Task: estimate the HSE06 result for VCsN2 in No. 227.
Answer: atomic volume 17.7 Å3/atom

Task: estimate the r2SCAN result for InB2As3 in No. 44.
Answer: atomic volume 17.7 Å3/atom

Q: What does r2SCAN give for Ni8Zr7Ti in I4/mmm?
A: The atomic volume is 16.1 Å3/atom.

Task: estimate the PBEsol result for HfTe4 in No. 124.
Answer: atomic volume 30.0 Å3/atom

Q: What does PET-MAD-S 1.6 (machine-learned potential) give for Pd3CuSr4 in No. 6?
A: The atomic volume is 33.0 Å3/atom.

Q: What does r2SCAN+D3(BJ) give for Sn3S4Te2 in No. 12?
A: The atomic volume is 27.3 Å3/atom.

Task: estimate the r2SCAN+SOC result for Ag2RhMg6 in No. 164.
Answer: atomic volume 18.3 Å3/atom

Q: What does PET-OMat-S (machine-learned potential) give for NiOsY2Si2Ge2 in No. 6?
A: The atomic volume is 18.1 Å3/atom.